hydroxylated wz-ZnO(0001) (5.6 μ-OH nm⁻²), surface Zn atom (bonded to 4 O; 1.3 Å below the adsorbate-free surface's top heavy atom) beside the adsorbed product of the step O-H* + Sn(OMe)4 → O-Sn(OMe)3* + MeOH, at a coverage of 0.92/nm²
functional: r2SCAN+rVV10
remark: the slab has an unscreened polarization field; the product may have lower forms
shortest Zn–O bond length: 1.95 Å
length of the longest zinc–oxygen bond: 2.13 Å